DFT results

HSE06@PBE predicts that AgK5S3 (space group P-62m) ((0001) in-plane biaxial strain of +3%, no out-of-plane cell relaxation) has a computed Eg^dir of 2.077 eV.
HSE06@PBE predicts that LaO9Y5 (space group Cm) (biaxial ε∥ = -0.8%, (001) plane) has a computed Eg^dir of 5.748 eV.
rSCAN gives AlInO3 (space group R3c) a computed Eg^dir of 3.082 eV.
PBE gives Cd2SeTe (space group R3m) (biaxial ε∥ = -1.5%, (0001) plane) a computed Eg^dir of 0.208 eV.
optB88-vdW gives Li3AsO4 (space group Pmn21) (+1.2% uniaxial strain along [001]) a computed Eg^dir of 4.330 eV.
HSE06@PBE gives Mo3Se8W (space group Pmm2) a computed Eg^dir of 1.524 eV.
PBE predicts that CaPbTe2 (space group P4/mmm) (biaxial ε∥ = +1.6%, (001) plane) has a computed Eg^dir of 1.089 eV.
HSE06@PBE predicts that a freestanding sheet of MoSSe (both in-plane lattice constants changed by +2.4%) has a computed Eg^dir of 1.965 eV.
HSE06 predicts that a sheet of TiBr2 (+2.4% uniaxial strain along a shortest lattice vector) has a computed Eg^dir of 0.738 eV.
HSE06 predicts that hexagonal diamond Si (space group P63/mmc) has a computed Eg^dir of 1.735 eV. Measurements on Si (phase not stated) find a smallest direct gap of 3.4 eV (4.2 K, at the Γ point).
revPBE+D3(BJ) gives K2NaAlF6 (space group Fm-3m) (+1% biaxial strain in the (110) plane) a computed Eg^dir of 7.131 eV.
PBE0 predicts that As2GaIn (space group Aem2) (-0.5% axial strain in the [001] direction) has a computed Eg^dir of 1.468 eV. In experiments on Ga0.5In0.5As (alloy, F-43m), the band gap is 0.72 eV (polycrystal, 300 K, direct, n = 5e16 to 2.5e18 cm-3, photoconductivity).